Calculated properties

PdCa2O4 (Pbam) by DFT-r2SCAN → √⟨u_a²⟩ of Ca at 298 K 0.072 Å, rms vibrational amplitude of Ca in the b direction at 298 K 0.088 Å, rms displacement of Ca along c at 298 K 0.065 Å, √⟨u_a²⟩ of Pd at 298 K 0.058 Å, rms vibrational amplitude of Pd in the b direction at 298 K 0.057 Å, rms displacement of Pd along c at 298 K 0.051 Å
rhombohedral LaOF (R-3m) by DFT-r2SCAN → rms displacement of La along c at 298 K 0.068 Å, √⟨u_⊥c²⟩ of La at 298 K 0.067 Å, rms displacement of O along c at 298 K 0.084 Å, √⟨u_⊥c²⟩ of O at 298 K 0.082 Å, rms displacement of F along c at 298 K 0.093 Å, √⟨u_⊥c²⟩ of F at 298 K 0.096 Å
La2Ba2Se5 (Cmce) by r²SCAN+rVV10 → √⟨u_a²⟩ of Ba at 298 K 0.089 Å, rms vibrational amplitude of Ba in the b direction at 298 K 0.110 Å, rms displacement of Ba along c at 298 K 0.110 Å, √⟨u_a²⟩ of La at 298 K 0.100 Å, rms vibrational amplitude of La in the b direction at 298 K 0.091 Å, rms displacement of La along c at 298 K 0.089 Å
MnSO4 (Pmn21) by r²SCAN+U → √⟨u_a²⟩ of Mn at 298 K 0.089 Å, rms vibrational amplitude of Mn in the b direction at 298 K 0.105 Å, rms displacement of Mn along c at 298 K 0.103 Å, √⟨u_a²⟩ of S at 298 K 0.082 Å, rms vibrational amplitude of S in the b direction at 298 K 0.079 Å, rms displacement of S along c at 298 K 0.088 Å
ZnCoO3 (C2/c) by r²SCAN+U → √⟨u_a²⟩ of O at 298 K 0.086 Å, rms vibrational amplitude of O in the b direction at 298 K 0.078 Å, rms displacement of O along c at 298 K 0.073 Å
Zr2O9As2 (Cmce) by DFT-r2SCAN → √⟨u_a²⟩ of Zr at 298 K 0.065 Å, rms vibrational amplitude of Zr in the b direction at 298 K 0.058 Å, rms displacement of Zr along c at 298 K 0.065 Å, √⟨u_a²⟩ of As at 298 K 0.069 Å, rms vibrational amplitude of As in the b direction at 298 K 0.059 Å, rms displacement of As along c at 298 K 0.058 Å
ZnMg3O4 (Pmmm) by DFT-r2SCAN → √⟨u_a²⟩ of O at 298 K 0.065 Å, rms vibrational amplitude of O in the b direction at 298 K 0.065 Å, rms displacement of O along c at 298 K 0.065 Å
RhScBa3O6 (R-3c) by DFT-r2SCAN → rms displacement of Ba along c at 298 K 0.080 Å, √⟨u_⊥c²⟩ of Ba at 298 K 0.076 Å, rms displacement of Sc along c at 298 K 0.067 Å, √⟨u_⊥c²⟩ of Sc at 298 K 0.065 Å, rms displacement of Rh along c at 298 K 0.056 Å, √⟨u_⊥c²⟩ of Rh at 298 K 0.060 Å
Li2TeO3 (C2/c) by r²SCAN+rVV10 → √⟨u_a²⟩ of Li at 298 K 0.121 Å, rms vibrational amplitude of Li in the b direction at 298 K 0.105 Å, rms displacement of Li along c at 298 K 0.134 Å, √⟨u_a²⟩ of Te at 298 K 0.094 Å, rms vibrational amplitude of Te in the b direction at 298 K 0.087 Å, rms displacement of Te along c at 298 K 0.095 Å
MnSmCsSe3 (Cmcm) by r²SCAN+rVV10 → √⟨u_a²⟩ of Mn at 298 K 0.108 Å, rms vibrational amplitude of Mn in the b direction at 298 K 0.134 Å, rms displacement of Mn along c at 298 K 0.102 Å, √⟨u_a²⟩ of Se at 298 K 0.107 Å, rms vibrational amplitude of Se in the b direction at 298 K 0.120 Å, rms displacement of Se along c at 298 K 0.107 Å
Ba5PtSe4 (I4/mmm) by r²SCAN+rVV10 → rms displacement of Ba along c at 298 K 0.106 Å, √⟨u_⊥c²⟩ of Ba at 298 K 0.106 Å, rms displacement of Pt along c at 298 K 0.115 Å, √⟨u_⊥c²⟩ of Pt at 298 K 0.138 Å, rms displacement of Se along c at 298 K 0.107 Å, √⟨u_⊥c²⟩ of Se at 298 K 0.104 Å
SnGeO3 (C2/c) by DFT-r2SCAN → √⟨u_a²⟩ of Sn at 298 K 0.090 Å, rms vibrational amplitude of Sn in the b direction at 298 K 0.082 Å, rms displacement of Sn along c at 298 K 0.100 Å, √⟨u_a²⟩ of Ge at 298 K 0.074 Å, rms vibrational amplitude of Ge in the b direction at 298 K 0.079 Å, rms displacement of Ge along c at 298 K 0.071 Å
Ti4Pb2O9F2 (C2/m) by DFT-r2SCAN → √⟨u_a²⟩ of O at 298 K 0.088 Å, rms vibrational amplitude of O in the b direction at 298 K 0.089 Å, rms displacement of O along c at 298 K 0.092 Å, √⟨u_a²⟩ of F at 298 K 0.101 Å, rms vibrational amplitude of F in the b direction at 298 K 0.103 Å, rms displacement of F along c at 298 K 0.100 Å
Dy2O2CN2 (P-3m1) by DFT-r2SCAN → rms displacement of Dy along c at 298 K 0.067 Å, √⟨u_⊥c²⟩ of Dy at 298 K 0.069 Å, rms displacement of C along c at 298 K 0.073 Å, √⟨u_⊥c²⟩ of C at 298 K 0.088 Å, rms displacement of O along c at 298 K 0.079 Å, √⟨u_⊥c²⟩ of O at 298 K 0.078 Å
RuAg2SrF8 (P2/m) by DFT-r2SCAN → √⟨u_a²⟩ of Ag at 298 K 0.172 Å, rms vibrational amplitude of Ag in the b direction at 298 K 0.116 Å, rms displacement of Ag along c at 298 K 0.119 Å, √⟨u_a²⟩ of Sr at 298 K 0.117 Å, rms vibrational amplitude of Sr in the b direction at 298 K 0.096 Å, rms displacement of Sr along c at 298 K 0.121 Å
La6SbO12 (R-3) by DFT-r2SCAN → rms displacement of La along c at 298 K 0.074 Å, √⟨u_⊥c²⟩ of La at 298 K 0.079 Å, rms displacement of Sb along c at 298 K 0.061 Å, √⟨u_⊥c²⟩ of Sb at 298 K 0.063 Å, rms displacement of O along c at 298 K 0.091 Å, √⟨u_⊥c²⟩ of O at 298 K 0.092 Å
In2BaTe2S2 (Cccm) by r²SCAN+rVV10 → √⟨u_a²⟩ of Te at 298 K 0.120 Å, rms vibrational amplitude of Te in the b direction at 298 K 0.151 Å, rms displacement of Te along c at 298 K 0.111 Å, √⟨u_a²⟩ of S at 298 K 0.123 Å, rms vibrational amplitude of S in the b direction at 298 K 0.128 Å, rms displacement of S along c at 298 K 0.132 Å
RuLaSi2 (P21/m) by DFT-r2SCAN → √⟨u_a²⟩ of Si at 298 K 0.077 Å, rms vibrational amplitude of Si in the b direction at 298 K 0.074 Å, rms displacement of Si along c at 298 K 0.074 Å
AlPtLa (Pnma) by DFT-r2SCAN → √⟨u_a²⟩ of Al at 298 K 0.095 Å, rms vibrational amplitude of Al in the b direction at 298 K 0.099 Å, rms displacement of Al along c at 298 K 0.095 Å
CuGd2O4 (Cmce) by DFT-r2SCAN → √⟨u_a²⟩ of Gd at 298 K 0.075 Å, rms vibrational amplitude of Gd in the b direction at 298 K 0.072 Å, rms displacement of Gd along c at 298 K 0.074 Å, √⟨u_a²⟩ of Cu at 298 K 0.083 Å, rms vibrational amplitude of Cu in the b direction at 298 K 0.064 Å, rms displacement of Cu along c at 298 K 0.063 Å
RuP2O7 (P-1) by DFT-r2SCAN → √⟨u_a²⟩ of Ru at 298 K 0.058 Å, rms vibrational amplitude of Ru in the b direction at 298 K 0.061 Å, rms displacement of Ru along c at 298 K 0.062 Å, √⟨u_a²⟩ of P at 298 K 0.066 Å, rms vibrational amplitude of P in the b direction at 298 K 0.071 Å, rms displacement of P along c at 298 K 0.071 Å
6H-perovskite Ru2NiBa3O9 by r²SCAN+U → rms displacement of O along c at 298 K 0.088 Å, √⟨u_⊥c²⟩ of O at 298 K 0.089 Å
AgSb5O13 (Cmcm) by DFT-r2SCAN → √⟨u_a²⟩ of O at 298 K 0.089 Å, rms vibrational amplitude of O in the b direction at 298 K 0.079 Å, rms displacement of O along c at 298 K 0.082 Å
Ba2PrRuO6 (C2/m) by DFT-r2SCAN → √⟨u_a²⟩ of Ba at 298 K 0.095 Å, rms vibrational amplitude of Ba in the b direction at 298 K 0.100 Å, rms displacement of Ba along c at 298 K 0.094 Å, √⟨u_a²⟩ of Pr at 298 K 0.068 Å, rms vibrational amplitude of Pr in the b direction at 298 K 0.067 Å, rms displacement of Pr along c at 298 K 0.066 Å
CuCaO2 (Cmmm) by DFT-r2SCAN → √⟨u_a²⟩ of Ca at 298 K 0.087 Å, rms vibrational amplitude of Ca in the b direction at 298 K 0.083 Å, rms displacement of Ca along c at 298 K 0.088 Å, √⟨u_a²⟩ of Cu at 298 K 0.063 Å, rms vibrational amplitude of Cu in the b direction at 298 K 0.067 Å, rms displacement of Cu along c at 298 K 0.097 Å
IrAsS4 (C2/m) by r²SCAN+rVV10 → √⟨u_a²⟩ of S at 298 K 0.085 Å, rms vibrational amplitude of S in the b direction at 298 K 0.073 Å, rms displacement of S along c at 298 K 0.074 Å
Ga2TeSe2 (Cc) by r²SCAN+rVV10 → √⟨u_a²⟩ of Se at 298 K 0.120 Å, rms vibrational amplitude of Se in the b direction at 298 K 0.120 Å, rms displacement of Se along c at 298 K 0.139 Å
CaLaNiFeO6 (Pc) by r²SCAN+U → √⟨u_a²⟩ of Ni at 298 K 0.058 Å, rms vibrational amplitude of Ni in the b direction at 298 K 0.058 Å, rms displacement of Ni along c at 298 K 0.058 Å, √⟨u_a²⟩ of Fe at 298 K 0.055 Å, rms vibrational amplitude of Fe in the b direction at 298 K 0.056 Å, rms displacement of Fe along c at 298 K 0.056 Å
BaCaFe4O8 (P-31m) by r²SCAN+U → rms displacement of O along c at 298 K 0.105 Å, √⟨u_⊥c²⟩ of O at 298 K 0.104 Å
SrScO5As (C2/c) by DFT-r2SCAN → √⟨u_a²⟩ of Sr at 298 K 0.110 Å, rms vibrational amplitude of Sr in the b direction at 298 K 0.074 Å, rms displacement of Sr along c at 298 K 0.141 Å, √⟨u_a²⟩ of Sc at 298 K 0.080 Å, rms vibrational amplitude of Sc in the b direction at 298 K 0.077 Å, rms displacement of Sc along c at 298 K 0.070 Å
SnCu2BaS4 (P3121) by DFT-r2SCAN → rms displacement of S along c at 298 K 0.099 Å, √⟨u_⊥c²⟩ of S at 298 K 0.101 Å
Au2SrGe2 (I4/mmm) by DFT-r2SCAN → rms displacement of Sr along c at 298 K 0.109 Å, √⟨u_⊥c²⟩ of Sr at 298 K 0.100 Å, rms displacement of Au along c at 298 K 0.132 Å, √⟨u_⊥c²⟩ of Au at 298 K 0.146 Å, rms displacement of Ge along c at 298 K 0.121 Å, √⟨u_⊥c²⟩ of Ge at 298 K 0.122 Å